First-principles data

## LaAg2Sn [P63/mmc], (11-20) surface, 11.9 Å film
DFT-HSE06 results
density of states within about 0.2 eV of the Fermi energy: 0.541 states/eV per atom

## Mg2GaAl2 [P2/m], (001) surface, 20.7 Å film
MS-B86bl results
density of states within about 0.2 eV of the Fermi energy: 0.418 states/eV per atom

## tetragonal ZrCuSiP [P4/nmm, #129], (100) facet, t_film = 5.3 Å
DFT-r2SCAN results
density of states within about 0.2 eV of the Fermi energy: 0.807 states/eV per atom

## tetragonal Ir4Ni5 [I4/mmm, #139]
r²SCAN-L results
density of states within about 0.2 eV of the Fermi energy: 1.566 states/eV per atom

## orthorhombic CoNiSi4 [Pmmn, #59], (100) facet, t_film = 5.6 Å
DFT-r2SCAN results
remark: doubtful
density of states within about 0.2 eV of the Fermi energy: 0.465 states/eV per atom

## monoclinic Ti3InN [C2/m, #12], (010) facet, t_film = 6.2 Å
DFT-PBEsol results
density of states within about 0.2 eV of the Fermi energy: 0.994 states/eV per atom

## tetragonal La2BiTe [I41/amd, #141], (110) facet, t_film = 9.2 Å
HISS results
density of states within about 0.2 eV of the Fermi energy: 0.488 states/eV per atom

## tetragonal Mg6AuZn [I4/mmm, #139], (100) facet, t_film = 6.8 Å
DFT-HSE06 results
density of states within about 0.2 eV of the Fermi energy: 0.319 states/eV per atom

## Ti5Sn, (100) film, about 8 Å thick, with Nb for the outermost Ti
HISS results
density of states within about 0.2 eV of the Fermi energy: 0.887 states/eV per atom

## monoclinic Au3GaSn [P21/m, #11], (001) facet, t_film = 8.6 Å
DFT-PBEsol results
density of states within about 0.2 eV of the Fermi energy: 0.413 states/eV per atom

## tetragonal Sc5CN4 [I4/m, #87], (001) facet, t_film = 4.5 Å
rev-vdW-DF2 results
density of states within about 0.2 eV of the Fermi energy: 0.438 states/eV per atom

## TiVMoCo [F-43m], (110) surface, 10.5 Å film
HISS results
density of states within about 0.2 eV of the Fermi energy: 0.451 states/eV per atom

## Sc2PtSn, (110) slab, thickness ≈ 9 Å, indices referred to the ordered cell, Hf substituted for the outermost Sc
DFT-r2SCAN results
density of states within about 0.2 eV of the Fermi energy: 0.878 states/eV per atom

## CrB-type ScGa, (100) facet, t_film = 15.8 Å
DFT-HSE06 results
density of states within about 0.2 eV of the Fermi energy: 0.641 states/eV per atom

## Y4PdCu2Zn, (11-20) film, about 7 Å thick ({110} on the underlying cubic axes)
rev-vdW-DF2 results
density of states within about 0.2 eV of the Fermi energy: 0.896 states/eV per atom

## HgGeSb2 [I-42d]
DFT-PBEsol results
density of states within about 0.2 eV of the Fermi energy: 0.076 states/eV per atom